DFT results

- HfTi<sub>2</sub>, (100) film, around 7 Å thick, {111} surface in the parent cubic setting, substitutional Ta on the outermost Ti sites: PBE vacuum work function 4.47 eV
- β-strontium disilicide, (100) facet, 8.8 Å thin film: r²SCAN vacuum work function 3.09 eV
- NaZnSb (sodium zinc antimonide), (100) film, ≈11 Å thick, Na → K substitution at the outermost Na sites: PBEsol vacuum work function 2.85 eV
- B2 TiZn (Pm-3m), (110) surface, 8.8 Å film: WC vacuum work function 4.62 eV